Simulation summary

rev-vdW-DF2 on r2SCAN+rVV10 geometries run on one Cl2 molecule on free-standing monolayer h-BN with a four-atom hole (one N and its three neighbours) whose 6 rim atoms are replaced by O (remark: r2SCAN+rVV10 missed its lab check on the few such cases measured; partly strain, at r2SCAN+rVV10's lattice constant) finished: energy of the penetration transition state with respect to the free gas = 1.60 eV, permeation barrier from the physisorbed state = 1.87 eV, maximum energy along the penetration path relative to the in-pore well = 0.34 eV
rev-vdW-DF2 on r2SCAN+rVV10 geometries run on system of one N2 molecule and an unsupported graphene layer with a benzene-like C6 unit cut out and each of the 6 rim atoms functionalized with one H (remark: r2SCAN+rVV10 missed its lab check on the few such cases measured; partly strain, at r2SCAN+rVV10's lattice constant) finished: energy of the penetration transition state with respect to the free gas = 1.80 eV, permeation barrier from the physisorbed state = 1.94 eV